r²SCAN+rVV10//rev-vdW-DF2 run on the reaction Al(C2H5)3I* + Cu* → Al(C2H5)2I* + Cu(C2H5)* on Al-terminated θ-CuAl2(001) (remark: this method puts whole depositions too far uphill; the surface itself rearranges) finished: reaction energy at infinite separation of the adsorbed species = -0.28 eV
optB88-vdW//rev-vdW-DF2 run on surface reaction CHCHCO* + O* ⟶ CCHCO* + OH* on the Rh(111) slab (remark: the same calculation in rev-vdW-DF2 missed its lab check) finished: activation energy Ea (reference: reactants adsorbed separately) = 1.41 eV
scalar-relativistic r²SCAN run on helium–lutetium neutral-atom pair in isolation, lowest electronic state identified finished: energy of the highest occupied orbital at an internuclear distance of 0.35 Å = -4.35 eV, energy of the highest occupied orbital at an internuclear distance of 0.4 Å = -4.27 eV, energy of the highest occupied orbital at an internuclear distance of 0.45 Å = -4.13 eV, energy of the highest occupied orbital at an internuclear distance of 0.5 Å = -4.18 eV, energy of the highest occupied orbital at an internuclear distance of 0.6 Å = -3.93 eV, energy of the highest occupied orbital at an internuclear distance of 0.7 Å = -3.71 eV
HSE06 hybrid DFT run on one N atom replacing one O atom in a-Ga2O3, on a threefold-coordinated O site with Ga neighbors at 1.83, 1.93 and 1.95 Å in the pristine host (remark: a learned potential made the glass; not checked against measurements, and a related check on crystals missed; the RPA puts such levels lower in energy; one site in one model) finished: (1+/1-) level's depth below the conduction band minimum = 1.62 eV